Simulation summary

With DFT-PBEsol, we obtain for Ni4Si (P4/nmm, #129) (on the lattice of Pt4Si) a mean nearest-neighbor separation of 2.525 Å and an average first-shell bond length around the Ni site of 2.628 Å. Calculations on PbO2 (lead(IV) oxide) (Pnma, #62) (+3% uniaxial strain along [010], other dimensions held) with DFT-r2SCAN yield a mean nearest-neighbor separation of 2.209 Å, a d_min(Pb–first shell) of 2.203 Å and a longest Pb–neighbour distance in the first coordination sphere of 2.356 Å. With DFT-HSE06, we obtain for AsLi2S4Tl (I-42m, #121) (+1.5% biaxial strain in the (100) plane, other dimensions held) a mean nearest-neighbor separation of 2.397 Å, a d_min(Tl–first shell) of 3.194 Å and a longest Tl–neighbour distance in the first coordination sphere of 3.467 Å. With DFT-PBEsol, we obtain for In5Pt2Zr (I4/mmm, #139) (on the lattice of ZrNi2In5) a mean nearest-neighbor separation of 2.796 Å and an avg. NN distance at the Pt site (12 neighbors) of 2.873 Å. With DFT-r2SCAN, we obtain for AlHf2LiO6 (Pmm2, #25) (on the lattice of LiAlTi2O6) a mean nearest-neighbor separation of 1.869 Å and an avg. NN distance at the Hf site (4 neighbors) of 1.938 Å. With DFT-r2SCAN, we obtain for Al3HgIr4 (P4/mmm, #123) (on the lattice of Ir4HgGa3) a mean nearest-neighbor separation of 2.640 Å and an average first-shell bond length around the Al site of 2.745 Å. With r²SCAN+D3(BJ), we obtain for C7H11NO5 (P-1, #2) (+2% uniaxial strain along [010], other dimensions held) a mean nearest-neighbor separation of 1.093 Å, a d_min(C–first shell) of 1.079 Å and a longest C–neighbour distance in the first coordination sphere of 1.401 Å. Calculations on GeMgO6Zn4 (P3, #143) (on the lattice of MgCdZn4O6) with DFT-PBEsol (remark: doubtful: a control may not isolate what it is meant to, or may not be quite as described) yield a mean nearest-neighbor separation of 1.991 Å and an avg. NN distance at the Ge site (4 neighbors) of 2.142 Å. Calculations on CoPtAl2 (P21) (+1.5% uniaxial strain along [100], other dimensions held) with DFT-PBEsol yield a mean nearest-neighbor separation of 2.440 Å, a d_min(Co–first shell) of 2.419 Å and a longest Co–neighbour distance in the first coordination sphere of 2.963 Å. Calculations on Cd4Se5Sn (I4/mmm, #139) (+1.5% uniaxial strain along [110], other dimensions held) with DFT-r2SCAN yield a mean nearest-neighbor separation of 2.830 Å, a d_min(Cd–first shell) of 2.812 Å and a longest Cd–neighbour distance in the first coordination sphere of 2.942 Å. Calculations on Mg4NiO5 (C2/m, #12) (spins 120° spiral) with DFT-PBEsol yield a mean nearest-neighbor separation of 2.081 Å. With DFT-PBEsol, we obtain for As3MnNi4Y2 (P-4m2, #115) (on the lattice of Y2MnNi4P3) a mean nearest-neighbor separation of 2.385 Å and an average first-shell bond length around the As site of 2.284 Å. Calculations on La4Co2ZnCd2 (Pm) (+3% biaxial strain in the (001) plane, other dimensions held) with DFT-r2SCAN yield a mean nearest-neighbor separation of 2.805 Å, a d_min(Cd–first shell) of 3.065 Å and a longest Cd–neighbour distance in the first coordination sphere of 3.567 Å. Calculations on CoRh2Se4 (C2/m, #12) (+1.8% shear strain between [001] and [010]) with DFT-PBEsol yield a mean nearest-neighbor separation of 2.422 Å, a d_min(Rh–first shell) of 2.426 Å and a longest Rh–neighbour distance in the first coordination sphere of 2.741 Å. Calculations on CrPd2Te4 (C2/m, #12) (spins up-up-down-down) with DFT-PBEsol yield a mean nearest-neighbor separation of 2.677 Å. With DFT-r2SCAN, we obtain for Pb7STe6 (C2/m) (+1% biaxial strain in the (001) plane, other dimensions held) a mean nearest-neighbor separation of 3.176 Å, a d_min(S–first shell) of 3.063 Å and a longest S–neighbour distance in the first coordination sphere of 3.105 Å. Calculations on AlGaIn2P4 (R3m, #160) (on the lattice of In2GaAlAs4) with DFT-r2SCAN yield a mean nearest-neighbor separation of 2.508 Å and an avg. NN distance at the P site (4 neighbors) of 2.554 Å. With r²SCAN+D3(BJ), we obtain for Ge3SSe4Te (P3m1, #156) (on the lattice of Pt3TeSSe4) a mean nearest-neighbor separation of 2.596 Å and an avg. NN distance at the Ge site (6 neighbors) of 2.607 Å. With DFT-PBEsol, we obtain for AlB2BiO6 (C2, #5) (+2.25% shear strain between [100] and [010]) a mean nearest-neighbor separation of 1.481 Å, a d_min(B–first shell) of 1.344 Å and a longest B–neighbour distance in the first coordination sphere of 1.408 Å. With DFT-r2SCAN, we obtain for Hf5Ru (P4/mmm) (on the lattice of Nb5Ru) a mean nearest-neighbor separation of 2.782 Å and an average first-shell bond length around the Hf site of 2.926 Å. With DFT-r2SCAN, we obtain for Ga2In3P3Sb2 (Imm2, #44) (on the lattice of In3Ga2As3Sb2) a mean nearest-neighbor separation of 2.612 Å and an avg. NN distance at the P site (4 neighbors) of 2.569 Å. Calculations on CoGeLa (P4/nmm, #129) (-2.25% biaxial strain in the (001) plane, other dimensions held) with DFT-PBEsol yield a mean nearest-neighbor separation of 2.577 Å, a d_min(Co–first shell) of 2.369 Å and a longest Co–neighbour distance in the first coordination sphere of 2.369 Å. Calculations on Ti5Te4 (I4/m) (-3% uniaxial strain along [110], other dimensions held) with DFT-r2SCAN yield a mean nearest-neighbor separation of 2.765 Å, a d_min(Te–first shell) of 2.752 Å and a longest Te–neighbour distance in the first coordination sphere of 2.884 Å. With DFT-r2SCAN, we obtain for Al2Cu3Nb2Rh (P3m1, #156) (on the lattice of Hf2RhCu3Al2) a mean nearest-neighbor separation of 2.564 Å and an avg. NN distance at the Nb site (14 neighbors) of 2.923 Å. With DFT-r2SCAN, we obtain for Ba2Ga2O5 (Ima2, #46) (on the lattice of Ba2In2O5) a mean nearest-neighbor separation of 2.100 Å and an average first-shell bond length around the Ga site of 2.116 Å. With DFT-r2SCAN, we obtain for Mg2ZrTiO6 (R3) (+2.4% biaxial strain in the (11-20) plane, other dimensions held) a mean nearest-neighbor separation of 1.980 Å, a d_min(O–first shell) of 1.879 Å and a longest O–neighbour distance in the first coordination sphere of 2.280 Å. Calculations on AlMoN2 (P-3m1, #164) (on the lattice of CrMoN2) with DFT-r2SCAN yield a mean nearest-neighbor separation of 2.050 Å and an avg. NN distance at the Al site (6 neighbors) of 1.997 Å. Calculations on O2Sc3Sn (P63/mmc, #194) (+0.75% shear strain between [0001] and [1-100]) with DFT-r2SCAN yield a mean nearest-neighbor separation of 2.367 Å, a d_min(Sn–first shell) of 2.997 Å and a longest Sn–neighbour distance in the first coordination sphere of 3.219 Å. With r²SCAN+rVV10, we obtain for VHf3S4Te4 (P3m1) (+1.2% shear strain between [11-20] and [0001]) (remark: doubtful: the cells may differ in a second way, such as a distortion that only some of them made, so their differences needn't come from the stated change) a mean nearest-neighbor separation of 2.639 Å. Calculations on rock-salt RbF (Fm-3m) (+2% uniaxial strain along [110], other dimensions held) with DFT-PBEsol yield a mean nearest-neighbor separation of 2.804 Å, a d_min(F–first shell) of 2.804 Å and a longest F–neighbour distance in the first coordination sphere of 2.832 Å. Calculations on AgTa (Pm-3m, #221) (on the lattice of TaRu) with DFT-r2SCAN yield a mean nearest-neighbor separation of 2.736 Å and an avg. NN distance at the Ag site (8 neighbors) of 2.736 Å. Calculations on Ag3Pd4Sn2 (C2/m, #12) (on the lattice of Pd4Cu3Sn2) with DFT-PBEsol yield a mean nearest-neighbor separation of 2.666 Å and an avg. NN distance at the Ag site (12 neighbors) of 2.757 Å.